Computed values

When the gas-phase dissociative ionization e⁻ + LuCl2 → LuCl + Cl⁺ + 2 e⁻ is calculated with ωB97M-V//ωB97X-D3(BJ) (remark: not checked against measurements), the thermochemical threshold energy at 0 K is 17.32 eV.

We ran transition-state theory on RPBE//r²SCAN+rVV10 on the reaction O-H* + O-Zr(NMe2)3* → (O)2Zr(NMe2)2* + HNMe2 (later ligand exchange; following O-H* + Zr(NMe2)4 → O-Zr(NMe2)3* + HNMe2; the grafted Zr is bonded to two O of the surface) on hydroxylated (-111) surface of monoclinic ZrO2, bearing 4.5 bridging OH groups per square nanometre (surface cell area 1.33 nm²) (remark: r2SCAN+rVV10 missed its lab check on barriers; the products lie above the transition state) and found that its log10 of the rate constant of crossing the barrier in s⁻¹ (100 °C) is 3.4, its log10 of the rate constant of crossing the barrier in s⁻¹ (200 °C) is 5.5, its log10 of the rate constant of crossing the barrier in s⁻¹ (300 °C) is 6.9 and its log10 of the rate constant of crossing the barrier in s⁻¹ (400 °C) is 7.8.

We ran r²SCAN on r²SCAN+rVV10 geometries on one NH3 molecule in P-doped silica glass (PSG, atomic P/Si = 1/8, Si32P4O74 supercell) (remark: not checked against measurements; the glass is a bond-switching model) and found that its solution energy at the lowest site (from the free gas, negative if bound, median over 5 cells) is -0.51 eV.

When gaseous Ga(allyl)⁺ (doublet, cation of: (allyl)gallium) is calculated with ωB97X-D3(BJ), the shortest Ga-C distance (center to ligand) is 2.704 Å and the longest Ga-C distance (center to ligand) is 2.776 Å.

We ran PBE0-D3(BJ) on gaseous Ge(CF3)4 and found that its Ge-C distance (centre to ligand) is 2.005 Å, its intrinsic atomic orbital charge on the central Ge is 0.71 e and its Bader charge on the central Ge is 1.54 e.

We ran HSE06 on r²SCAN geometries on an O atom (bonded to 4 In; 3.27 Å from the defect) at interstitial H (charge +1; as a hydroxyl; nearest metals Ga at 2.4 Å, In at 2.6 Å, In at 2.9 Å, In at 3.1 Å and In at 3.3 Å) in amorphous 10:1:1 indium-gallium-zinc oxide (remark: such values missed their lab check; a learned potential made the glass; includes a lasting rearrangement of the glass; the sign means little, as η is near 1) and found that its quadrupole coupling C_Q of ¹⁷O is -1.25 MHz.

When the gas-phase DEA channel Cu(OH) + e⁻ → Cu⁻ + OH is calculated with PBE0-D3(BJ)//ωB97X-D3(BJ) (remark: not checked against measurements), the thermochemical threshold energy at 0 K is 1.83 eV.

When C on O's site in MgO in Fm-3m is calculated with r²SCAN with HSE06 band edges, the zero phonon line (hole capture at charge -1) is 3.88 eV, the relaxation energy (hole capture at charge -1) is 1.15 eV, the mean phonon energy (hole capture at charge -1) is 70 meV, the lower bound on the Huang Rhys factor (hole capture at charge -1) is 16.3, the classical barrier to nonradiative capture (hole capture at charge -1) is 1.62 eV and the emission width at 300 K (hole capture at charge -1) is 0.72 eV.

When an O atom (bonded to C; one of 2 alike) of gaseous dicarbonyl(cyclopentadienyl)(ethyl)ruthenium (RuCpEt(CO)2) (isolated, in vacuum) is calculated with r²SCAN ΔSCF on r²SCAN+rVV10 geometries (remark: its lab check passed, but lacked some of these elements), the core-level O 1s binding energy (from the vacuum level, calibrated to one measured line) is 538.78 eV, the core-level O 1s binding-energy shift (relative to O bonded to 2 H in gaseous H2O) is -1.12 eV, the initial-state part of the O 1s shift (relative to O bonded to 2 H in gaseous H2O) is 1.45 eV and the final-state (screening) part of the O 1s shift (relative to O bonded to 2 H in gaseous H2O) is -2.57 eV.

When a Mo atom (in CH3Cl3MoO; bonded to O and 3 Cl, and to 2 O of the surface) of the adsorbed product of the step O-MoCl4* + MeOH → O-MoCl3(OMe)* + HCl (earlier: MoCl5 binds at O-H and loses Cl as HCl) on OH-terminated α-cristobalite SiO2(101) bearing 4.9 single Si–OH groups per square nanometer (surface concentration Γ = 0.61 nm⁻²) is calculated with PBEsol ΔSCF on r²SCAN+rVV10 geometries (remark: not checked against measurements; the product may have lower forms; about the mean of a spin-split line; functionals disagree widely; less sure for a transition metal in a compound), the core-level Mo 3d5/2 binding-energy shift (relative to Mo bonded to 6 C in gaseous hexacarbonylmolybdenum) is 2.80 eV.

When the reaction MoHCp(CO)3* + O* → MoH(CO)3* + cyclo[CH(O)CHCHCHCH]* on Mo(110) is calculated with r²SCAN+rVV10//rev-vdW-DF2 (remark: the same calculation in rev-vdW-DF2 missed its lab check; only an estimate, as no saddle converged), the activation barrier from the separately adsorbed reactants is 3.18 eV.

We ran ωB97M-V//ωB97X-D3(BJ) on gaseous YCp2⁻ (anion of: bis(cyclopentadienyl)yttrium) (remark: spin-contaminated) and found that its ground-state spin multiplicity is 1.

We ran hybrid DFT (HSE06) on Va_O in hexagonal La2O3 (O site type: 4 × La at mean 2.39 Å, spin polarization 0 μB at q = +2 and 1 μB at q = +1, metastable minimum used for q = +1) (remark: the host also self-traps holes; such energies were too low in their lab check) and found that its vertical emission energy if radiative (hole capture at charge +1) is 2.72 eV and its vertical photoionization energy (hole release from charge +2) is 4.92 eV.

We ran r²SCAN+rVV10 on a free-standing (11-20) film of 10 cation layers cut from α (corundum, R-3c) Al2O3 (indexed on a 4.8 × 4.8 × 13.0 Å cell, bare) (remark: not checked against measurements) and found that its spacing between cation layers 1 and 2 (counted from the surface, mean of both faces) is 2.357 Å, its spacing between cation layers 2 and 3 (counted from the surface, mean of both faces) is 2.379 Å, its spacing between cation layers 3 and 4 (counted from the surface, mean of both faces) is 2.373 Å, its spacing between cation layers 4 and 5 (counted from the surface, mean of both faces) is 2.372 Å and its spacing between cation layers 5 and 6 (counted from the surface, mean of both faces) is 2.372 Å.

When the gas-phase dissociative ionization e⁻ + SnMe(OH) → Sn(OH)⁺ + CH3 + 2 e⁻ is calculated with B2GP-PLYP-D3(BJ)//ωB97X-D3(BJ) (remark: not checked against measurements), the thermochemical threshold energy at 0 K is 9.08 eV.

We ran r²SCAN+rVV10 on a free-standing (0001) film of 10 cation layers cut from layered hexagonal (P63/mmc) ZnO (3.4 x 3.4 x 4.4 Å reference cell for hkl, uncovered surfaces) (remark: not checked against measurements) and found that its mean bond length of O bound to 4 cations (at the surface) is 2.04 Å and its mean Bader charge of O bound to 4 cations (at the surface) is -1.26 e.

We ran DFT (PBEsol) on Ti-doped Σ11 (332)[1-10] symmetric tilt grain boundary in fcc Cu (one impurity atom per 1.20 nm²) (remark: only its sign in r2SCAN was checked against measurements) and found that its Rice-Wang change in the work of separation per solute atom (negative if embrittling) (solute left where the cleavage finds it) is 0.46 eV.

When the reaction Si-H* + AlMe3 → Si-AlMe2* + CH4 (ligand exchange on a hydrogen-ended surface) on H-terminated Si(111) (one H per surface Si atom) (1.15 nm² surface cell) is calculated with rev-vdW-DF2//r²SCAN+rVV10 (remark: not checked against measurements), the activation barrier (from the adsorbed state) is 0.95 eV, the transition-state energy (relative to the separated reactants) is 0.49 eV, the reverse barrier (from the adsorbed products) is 1.39 eV and the overall barrier (largest rise from any state to a later one, desorption included) is 0.95 eV.

We ran hybrid DFT (HSE06) on a H_i-Va_Si pair in 4H-SiC (4H polytype, charge -2, spin 1/2, on the quasi-cubic site of Si, about C1 symmetry, nucleus: Si with 4 C at 1.83 to 1.90 Å, 1.83 Å from the atom with the most spin, the higher in isotropic coupling's size of 2 such) (remark: the isotropic part lacks core polarization) and found that its principal ²⁹Si hyperfine value (smallest in size) is 32.2 MHz, its principal ²⁹Si hyperfine value (middle in size) is 32.7 MHz and its principal ²⁹Si hyperfine value (largest in size) is 34.3 MHz.

When 4-atom Nb nucleus on a W(110) substrate (non-reacted adsorption configuration) is calculated with RPBE (remark: the same calculation in r2SCAN+rVV10 missed its lab check), the energy of the heaped or upright form less the flat-lying form is 2.42 eV.

We ran ωB97M-V/C-PCM//B3LYP-D4 on the aqueous oxidation of the Ge-Ge bond of Ge(GeH3)(OH)2-GeH3 (a cluster model of germanium) by peracetic acid with HF (+3 explicit H2O, [preassociated etchant] = 1 M, stepwise oxidation) (remark: this method missed its lab check; no saddle was found, so a constrained structure stands in for it) and found that its Gibbs energy of the first transition state relative to the separated reactants (Ge-O forms, 25 °C) is 75.4 kJ/mol.

When Gd on Ga's site in wurtzite GaN in P63mc (neutral, averaged over directions) is calculated with HSE06 (partly with r²SCAN force constants) + T-matrix and Boltzmann transport (remark: the same calculation in r2SCAN missed its lab check; from a small supercell, whose images affect the defect strongly), the threshold defect concentration (lowering the lattice thermal conductivity at 300 K by 10%) is 2.9e+18 cm⁻³ and the threshold defect concentration (lowering the lattice thermal conductivity at 300 K by 50%) is 6e+19 cm⁻³.

We ran optB88-vdW//rev-vdW-DF2 on the surface dissociation step Ti(NH)F2* + * → TiNF2* + H* on N/Ti-terminated TiN(100) (remark: this method puts whole depositions too far uphill) and found that its reaction energy (each species adsorbed separately) is 0.61 eV.

When the gas-phase dissociative ionization e⁻ + AlF3(thf) → AlF3 + THF⁺ + 2 e⁻ (thf: tetrahydrofuran) is calculated with B2GP-PLYP-D3(BJ)//ωB97X-D3(BJ) (remark: not checked against measurements), the thermochemical threshold energy at 0 K is 11.02 eV.